Formula, Symmetry, System, Theory, "Defect's formation energy in mid-gap, under the growth that favours it [eV]"
Ge5SiAs4, C2/m, In on Ge's site, "the study of a defect (r2SCAN, against HSE06's band edges)", 0.99
InAlO3, Pnma, Si_Al, "the study of a defect (r2SCAN+rVV10, against HSE06's band edges)", -0.97
GeAs2Te4, R-3m, interstitial H, "the study of a defect (r2SCAN+rVV10, against HSE06's band edges)", 1.64
ordered SnTe0.25Se0.75, P213, H_i, "the study of a defect (r2SCAN+rVV10, against HSE06's band edges)", 1.44
BeGa2O4, R-3, H_i, "the study of a defect (r2SCAN, against HSE06's band edges)", 0.36
La4O4SeS2, Amm2, As_Se, "the study of a defect (r2SCAN, against HSE06's band edges, with one trapped carrier's self-interaction removed)", 2.27
Be3Al2Si3As8, P-4, Ga on Si's site, "the study of a defect (r2SCAN, against HSE06's band edges)", -0.52
AgCu3I4, Pnma, interstitial H, "the study of a defect (r2SCAN, against HSE06's band edges)", 1.36